HSE06-D3//r2SCAN+rVV10 predicts that the TaCl5 adsorption complex on OH-covered amorphous SiO2, with 4.1 OH groups/nm² (0.69 intact molecules per nm²) (remark: the same calculation in r2SCAN+rVV10 missed its lab check; one small patch, and a learned potential made the glass; the surface is metastable, as it has a lower form) has an adsorbate binding energy Eb (more negative = stronger binding) of -1.23 eV.